Simulation summary

## sodium chromium titanium telluride (Na3Cr2TiTe6) in C2/m
r²SCAN+rVV10 results
Cr spin moment magnitude (with SOC): 3.22 Bohr magnetons
Ti spin moment magnitude (with SOC): 0.94 Bohr magnetons
total spin magnetization with SOC: 7.02 μB per formula unit

## K3PuNb2O9 in P-3m1
r2SCAN meta-GGA results
Pu spin moment magnitude (with SOC): 2.48 Bohr magnetons

## Al2AmCmO6 in Imm2
r2SCAN meta-GGA results
Am spin moment magnitude (with SOC): 5.29 Bohr magnetons
abs(ms) on Cm (SOC): 6.24 Bohr magnetons
total spin magnetization with SOC: 0.99 μB per formula unit

## potassium mercury fluoride (KHg2F8) in P-1
r2SCAN meta-GGA results
Hg spin moment magnitude (with SOC): 0.16 Bohr magnetons

## scandium aluminum antimonide (Sc5AlSb2) in I4/mcm
r2SCAN meta-GGA results
Sc spin moment magnitude (with SOC): 0.45 Bohr magnetons
total spin magnetization with SOC: 3.87 μB per formula unit

## Ba3Y2OsO9 in P-3m1
r2SCAN meta-GGA results
Os spin moment magnitude (with SOC): 0.85 Bohr magnetons
total spin magnetization with SOC: 1.91 μB per formula unit

## hafnium manganese germanide (Hf6MnGe2) in P-62m
r2SCAN meta-GGA results
Mn spin moment magnitude (with SOC): 2.52 Bohr magnetons
total spin magnetization with SOC: 2.53 μB per formula unit

## calcium plutonium fluoride (CaPuF6) in R-3m
r²SCAN+U results
Pu spin moment magnitude (with SOC): 3.35 Bohr magnetons
total spin magnetization with SOC: 3.84 μB per formula unit